Computed values

* hydroxylated wurtzite ZnO(10-10), with 3.0 terminal OH, 3.0 bridging OH and 3.0 H2O per nm², Si atom (in C4H12NSi; bonded to 2 H and N, and to O of the surface) of the adsorbed product of the step O-H* + SiH2(NEt2)2 → O-SiH2(NEt2)* + HNEt2, coverage 0.75 per nm²: PBEsol ΔSCF on r²SCAN+rVV10 geometries (remark: its lab check passed, but had no case like this; the product may have lower forms) Si 2p3/2 BE (vs. E_vac of the adsorbate-free surface, one-point calibration to experiment) 105.31 eV